Simulation summary

## the aqueous cleavage of the Si-H bond of Si(SiH3)3-H (a cluster model of silicon) by OH⁻ with N(CH3)4⁺, 3 further explicit waters, etchant at 1 mol/L, its parts already together, associative path
PBE0-D3(BJ)/SMD//B3LYP-D4 results
remark: this method missed its lab check
relative Gibbs energy of the pre-reactive complex (25 °C, separated reactants as zero): 25.1 kJ/mol
free energy of the Si–O bond-forming transition state TS1 relative to the isolated reactants at 25 °C: 52.4 kJ/mol
ΔG of the first intermediate (adduct) vs. separated reactants at 25 °C: 31.8 kJ/mol
G_rel of intermediate 2 after bond scission and attachment of a new group to the center (25 °C, reference: separated reactants): 72.1 kJ/mol
G(TS3, 2 H transfers) − ΣG(isolated reactants) at 25 °C: 71.9 kJ/mol
relative free energy of the product complex (PC) at 25 °C, with the sum of the isolated reactants set to zero: -49.7 kJ/mol

## Ge–H oxidation reaction between the germanium model cluster GeH(GeH₃)₂-H and Br₂ in water, 3 further explicit waters, etchant at 1 mol/L
ωB97M-V/SMD//B3LYP-D4 results
remark: this method missed its lab check
relative Gibbs energy of the pre-reactive complex (25 °C, separated reactants as zero): 53.9 kJ/mol
relative free energy of the product complex (PC) at 25 °C, with the sum of the isolated reactants set to zero: -200.7 kJ/mol

## aqueous Si-F bond hydrolysis in the halogen-etched Si model cluster Si(SiH₃)₃-F, associative route in pure H₂O, 3 explicit waters in addition to the reactants
DLPNO-CCSD(T)/CBS//B3LYP-D4 plus ωB97M-V/SMD solvation results
remark: this method missed its lab check
relative Gibbs energy of the pre-reactive complex (25 °C, separated reactants as zero): 23.4 kJ/mol
ΔG of the adduct intermediate with respect to the separate reactants at 25 °C: 93.4 kJ/mol
ΔG‡ of TS2 (Si–F scission with 2 H transfers, 25 °C) measured from the separated reactants: 96.7 kJ/mol
relative free energy of the product complex (PC) at 25 °C, with the sum of the isolated reactants set to zero: 33.4 kJ/mol

## Si-H oxidation step for SiGe in aqueous PAA (peracetic acid) modeled with the Si(GeH₃)₂(OH)-H cluster, reactants plus 3 explicit H2O, etchant conc. 1 M, multistep oxidative route
ωB97M-V/C-PCM//B3LYP-D4 results
remark: this method missed its lab check
relative Gibbs energy of the pre-reactive complex (25 °C, separated reactants as zero): 32.6 kJ/mol
G(TS1) − ΣG(isolated reactants) at 25 °C (Si–O bond formation and 2 H transfers): 80.3 kJ/mol
ΔG of the first intermediate (adduct) vs. separated reactants at 25 °C: 73.8 kJ/mol
free energy at 25 °C of the second activated complex (2 hydrogen transfers) relative to the sum of the individual reactant free energies: 79.9 kJ/mol
Gibbs free energy change from the separated reactants to the second intermediate, an adduct, at 25 °C: 32.7 kJ/mol
Gibbs energy of the third transition state relative to the separated reactants (H-O forms, Si-H breaks, O-O breaks and 3 H transfers, 25 °C): 114.5 kJ/mol

## Hf–O bond cleavage in Hf(OH)₃-OHf(OH)₃ (a cluster model of HfO₂) by Cl⁻ in aqueous solution, 3 extra explicit H2O, [etchant] = 1 M, incoming ligand coordinates to the metal first
r2SCAN-D4/SMD//B3LYP-D4 results
remark: this method missed its lab check; includes the metal's uptake of water; the metal may hold too few waters; forms with a further bridge, which can be much lower, were left out
relative Gibbs energy of the pre-reactive complex (25 °C, separated reactants as zero): -80.4 kJ/mol
free energy of the Hf–Cl bond-forming transition state TS1 relative to the isolated reactants at 25 °C: -55.3 kJ/mol
intermediate free energy referenced to the free reactants (bond not yet broken, entering group other than water bonded to the metal, 25 °C): -98.4 kJ/mol
Gibbs free energy of TS2 (Hf–O bond cleavage) relative to the separated reactants at 25 °C: -40.8 kJ/mol
relative free energy of the product complex (PC) at 25 °C, with the sum of the isolated reactants set to zero: -48.8 kJ/mol

## the aqueous cleavage of the Si-H bond of Si(OH)3-H by OH⁻, 3 further explicit waters, etchant at 1 mol/L, associative path
ωB97M-V/SMD//B3LYP-D4 results
remark: this method missed its lab check
relative Gibbs energy of the pre-reactive complex (25 °C, separated reactants as zero): -8.5 kJ/mol
free energy of the Si–O bond-forming transition state TS1 relative to the isolated reactants at 25 °C: 37.6 kJ/mol
ΔG of the first intermediate (adduct) vs. separated reactants at 25 °C: 10.7 kJ/mol
Gibbs free energy of TS2 (Si–H bond cleavage) relative to the separated reactants at 25 °C: 41.3 kJ/mol
G_rel of intermediate 2 after bond scission and attachment of a new group to the center (25 °C, reference: separated reactants): 4.7 kJ/mol
ΔG(TS3, H transfer) vs. separated reactants at 25 °C: 7.1 kJ/mol

## H₃PO₄-mediated Si–O bond scission in the SiO₂ model cluster Si(OSiH₃)₃-OH in water, associative attack at 1 molar etchant, with 3 more water molecules included explicitly
LC-ωPBE-D3(BJ)/SMD//B3LYP-D4 results
remark: this method missed its lab check
relative Gibbs energy of the pre-reactive complex (25 °C, separated reactants as zero): 20.9 kJ/mol
free energy of the Si–O bond-forming transition state TS1 relative to the isolated reactants at 25 °C: 58.3 kJ/mol
ΔG of the first intermediate (adduct) vs. separated reactants at 25 °C: 52.0 kJ/mol
G_rel of the 2nd TS (H transfer, 25 °C, reference: reactants at infinite separation): 64.7 kJ/mol
Gibbs free energy change from the separated reactants to the second intermediate, an adduct, at 25 °C: 56.2 kJ/mol
free energy at 25 °C of the third activated complex (cleavage of the Si-O bond) with the separated reactants taken as zero: 61.0 kJ/mol

## the aqueous cleavage of the Si-Ge bond of SiH2F-GeH3 (a cluster model of SiGe) by water, 3 further explicit waters, in pure water, associative path
r2SCAN-D4/SMD//B3LYP-D4 results
remark: this method missed its lab check
relative Gibbs energy of the pre-reactive complex (25 °C, separated reactants as zero): 20.4 kJ/mol
ΔG of the first intermediate (adduct) vs. separated reactants at 25 °C: 55.6 kJ/mol
Gibbs free energy of TS2 (Si–Ge bond cleavage) relative to the separated reactants at 25 °C: 65.4 kJ/mol
G_rel of intermediate 2 after bond scission and attachment of a new group to the center (25 °C, reference: separated reactants): 45.9 kJ/mol
G(TS3, 2 H transfers) − ΣG(isolated reactants) at 25 °C: 38.7 kJ/mol
relative free energy of the product complex (PC) at 25 °C, with the sum of the isolated reactants set to zero: -76.9 kJ/mol

## rupture of the Si–N bond of SiH(NH₂)₂–NHSiH₃ (a model compound for polysilazane or hydrogen-rich nitride) by the combined action of HF and H₃O⁺ in aqueous media, 1 M pre-complexed etchant, +3 explicit H2O, associative route
ωB97M-V/SMD//B3LYP-D4 results
remark: this method missed its lab check
relative Gibbs energy of the pre-reactive complex (25 °C, separated reactants as zero): -26.3 kJ/mol
G(TS1) − ΣG(isolated reactants) at 25 °C (Si–F bond formation and 4 H transfers): -19.7 kJ/mol
ΔG of the first intermediate (adduct) vs. separated reactants at 25 °C: -107.4 kJ/mol
Gibbs free energy of TS2 (Si–O bond formation) relative to the separated reactants at 25 °C: -91.9 kJ/mol
Gibbs free energy change from the separated reactants to the second intermediate, an adduct, at 25 °C: -103.4 kJ/mol
G(TS3, 3 H transfers) − ΣG(isolated reactants) at 25 °C: -81.3 kJ/mol

## reaction of the silicon oxynitride model cluster Si(OSiH₃)₃-NHSiH₃ with HF and H₃O⁺ in water to break the Si–N bond, 1 M pre-complexed etchant, +3 explicit H2O, associative route
ωB97M-V/C-PCM//B3LYP-D4 results
remark: this method missed its lab check
relative Gibbs energy of the pre-reactive complex (25 °C, separated reactants as zero): 19.7 kJ/mol
G(TS1) − ΣG(isolated reactants) at 25 °C (Si–F bond formation and 2 H transfers): 32.3 kJ/mol
ΔG of the adduct intermediate with respect to the separate reactants at 25 °C: -1.5 kJ/mol
Gibbs free energy of TS2 (Si–N bond cleavage) relative to the separated reactants at 25 °C: 10.2 kJ/mol
relative free energy of the product complex (PC) at 25 °C, with the sum of the isolated reactants set to zero: -50.4 kJ/mol

## aqueous-phase Si-N cleavage by HF + H₃PO₄ in Si(NH₂)₂F-NHSiH₃ (SiN cluster model), 1 M pre-complexed etchant, +3 explicit H2O, associative route
ωB97M-V/SMD//B3LYP-D4 results
remark: this method missed its lab check
relative Gibbs energy of the pre-reactive complex (25 °C, separated reactants as zero): 4.5 kJ/mol
free energy of the Si–F bond-forming transition state TS1 relative to the isolated reactants at 25 °C: 18.0 kJ/mol
ΔG of the first intermediate (adduct) vs. separated reactants at 25 °C: -54.7 kJ/mol
Gibbs free energy change from the separated reactants to the second intermediate, an adduct, at 25 °C: -69.4 kJ/mol
free energy of the Si–O bond-forming transition state TS3 relative to the isolated reactants at 25 °C: -48.7 kJ/mol
Gibbs energy ΔG at 25 °C of the third intermediate (an adduct) referenced to infinitely separated reactants: -82.6 kJ/mol

## aqueous-phase Si–N bond cleavage by H2O in the silicon nitride model cluster SiF₃-NH₂, associative route in pure H₂O, 3 explicit waters in addition to the reactants
DLPNO-CCSD(T)/CBS//B3LYP-D4 plus ωB97M-V/SMD solvation results
remark: this method missed its lab check
relative Gibbs energy of the pre-reactive complex (25 °C, separated reactants as zero): 23.8 kJ/mol
ΔG of the first intermediate (adduct) vs. separated reactants at 25 °C: 14.6 kJ/mol
Gibbs free energy change from the separated reactants to the second intermediate, an adduct, at 25 °C: 26.9 kJ/mol
Gibbs energy ΔG at 25 °C of the third intermediate (an adduct) referenced to infinitely separated reactants: -43.3 kJ/mol
ΔG(TS4) vs. separated reactants (Si–N cleavage, 25 °C): -7.4 kJ/mol
relative free energy of the product complex (PC) at 25 °C, with the sum of the isolated reactants set to zero: -74.0 kJ/mol

## Si-O hydrolysis of Si(OH)₃-OTi(OH)₃(aq) by H2O (Ti silicate cluster), associative route in pure H₂O, 3 explicit waters in addition to the reactants
ωB97M-V/C-PCM//B3LYP-D4 results
remark: this method missed its lab check; includes the metal's uptake of water; the metal may hold too few waters; forms with a further bridge, which can be much lower, were left out
relative Gibbs energy of the pre-reactive complex (25 °C, separated reactants as zero): 1.9 kJ/mol
ΔG of the adduct intermediate with respect to the separate reactants at 25 °C: 68.3 kJ/mol
relative free energy of the product complex (PC) at 25 °C, with the sum of the isolated reactants set to zero: 23.6 kJ/mol

## the aqueous cleavage of the Sn-O bond of Sn(OH)3-OSn(OH)3 (a cluster model of SnO2) by F⁻, 3 further explicit waters, etchant at 1 mol/L, a path on which the metal first binds the new group
PBE0-D3(BJ)/SMD//B3LYP-D4 results
remark: this method missed its lab check; includes the metal's uptake of water; the metal may hold too few waters; forms with a further bridge, which can be much lower, were left out
relative Gibbs energy of the pre-reactive complex (25 °C, separated reactants as zero): -52.9 kJ/mol
G(TS1) − ΣG(isolated reactants) at 25 °C (Sn–F bond formation and 2 H transfers): -17.2 kJ/mol
intermediate free energy referenced to the free reactants (bond not yet broken, entering group other than water bonded to the metal, 25 °C): -38.5 kJ/mol
Gibbs free energy of TS2 (Sn–O bond cleavage) relative to the separated reactants at 25 °C: -35.0 kJ/mol
relative free energy of the product complex (PC) at 25 °C, with the sum of the isolated reactants set to zero: -60.9 kJ/mol

## the aqueous cleavage of the Si-O bond of Si(CH3)3-OSi(OH)3 (a cluster model of a silylated oxide or low-k film) by water (helped by acetic acid), 3 further explicit waters, etchant at 1 mol/L, direct path with no adduct
ωB97M-V/SMD//B3LYP-D4 results
remark: this method missed its lab check
relative Gibbs energy of the pre-reactive complex (25 °C, separated reactants as zero): 8.9 kJ/mol
Gibbs energy of the transition state relative to the separated reactants (Si-O forms, Si-O breaks and H transfer, 25 °C): 89.2 kJ/mol
relative free energy of the product complex (PC) at 25 °C, with the sum of the isolated reactants set to zero: 26.7 kJ/mol

## reaction in which peracetic acid oxidizes the Ge–Si bond of the SiGe model cluster GeH₂(SiH₃)–SiH₃ in water, extra explicit H2O: 3, etchant: 1 mol/L, mechanism: one-step oxidation
ωB97M-V/SMD//B3LYP-D4 results
remark: this method missed its lab check
relative Gibbs energy of the pre-reactive complex (25 °C, separated reactants as zero): 23.0 kJ/mol
Gibbs energy of the transition state relative to the separated reactants (Ge-O forms, Si-O forms, Ge-Si breaks, O-O breaks and 2 H transfers, 25 °C): 112.9 kJ/mol
relative free energy of the product complex (PC) at 25 °C, with the sum of the isolated reactants set to zero: -400.9 kJ/mol